Computed values

With r2SCAN+rVV10, against HSE06's band edges, we obtain for hydrogen at an interstitial site (H_i) in spinel CdAl2S4 (Fd-3m, no. 227) an interstitial hydrogen's donor level below the conduction-band bottom of 1.13 eV, a defect's acceptor level, above the valence-band top of 2.40 eV and a defect's deepest level, from the nearer band edge of 1.13 eV.

Calculations on hydrogen at an interstitial site (H_i) in CdBrCl (Pna2_1, no. 33) with a hydrogen-like model (on r2SCAN+rVV10's band mass) yield an interstitial hydrogen's donor level below the conduction-band bottom of 0.03 eV and a defect's deepest level, from the nearer band edge of 0.03 eV.

Calculations on hydrogen at an interstitial site (H_i) in Na2Ge4O9 (C2, no. 5) with r2SCAN, against HSE06's band edges yield an interstitial hydrogen's donor level below the conduction-band bottom of 0.71 eV, a defect's acceptor level, above the valence-band top of 4.02 eV and a defect's deepest level, from the nearer band edge of 0.71 eV.

Calculations on hydrogen at an interstitial site (H_i) in Cs2PdF6 (Fm-3m, no. 225) with r2SCAN+rVV10, against HSE06's band edges yield an interstitial hydrogen's donor level below the conduction-band bottom of 2.34 eV, a defect's acceptor level, above the valence-band top of 3.57 eV and a defect's deepest level, from the nearer band edge of 2.17 eV.